{"formula": "Ti3AlN (titanium aluminum nitride)", "sg": "Pm-3m", "case": "uniaxially strained by +3.6% along [001]", "xc": "r2SCAN-L", "uniaxial stress, positive in tension [GPa]": 1.433}
{"formula": "HfTe5 (hafnium telluride)", "sg": "Cmcm", "case": "uniaxially strained by -4.5% along [100], zero transverse strain", "xc": "rev-vdW-DF2", "uniaxial stress, positive in tension [GPa]": -3.729}
{"formula": "TiTeSe2", "sg": "Pm", "case": "uniaxially strained by +3.6% along [100]", "xc": "r2SCAN+D3(BJ)", "uniaxial stress, positive in tension [GPa]": 2.957}
{"formula": "Zr-Ru-In compound Zr5Ru4In", "sg": "P4/mmm", "case": "uniaxially strained by -2.4% along [100]", "xc": "HSE06 hybrid DFT", "uniaxial stress, positive in tension [GPa]": -4.994}
{"formula": "ilmenite-type CuVO3", "sg": "R-3", "case": "uniaxially strained by +4.5% along [0001], zero transverse strain", "xc": "r2SCAN meta-GGA", "uniaxial stress, positive in tension [GPa]": 8.396}
{"formula": "C10H18Br2N4S2Sn", "sg": "P-1", "case": "+2.4% uniaxial strain along [010]", "xc": "r2SCAN+D3(BJ)", "uniaxial stress, positive in tension [GPa]": 0.421}
{"formula": "Hf-Sc-Ir compound HfScIr2", "sg": "P42/mmc", "case": "uniaxially strained by +2.4% along [100]", "xc": "DFT (PBEsol)", "uniaxial stress, positive in tension [GPa]": -0.057}
{"formula": "Nb6InGa", "sg": "Pm-3", "case": "+2.4% uniaxial strain along [111]", "xc": "DFT (PBEsol)", "uniaxial stress, positive in tension [GPa]": 2.159}